First-principles data

PBEsol+DMFT at 600 K with a fixed double counting run on Heusler Co2MnSi in Fm-3m, #225, double counting: fixed, kelvin: 600 finished: magnetic-ion contribution to the states at the poorer edge of the DMFT gap (0 if there is no gap or a wide band sets it) = 0.0 %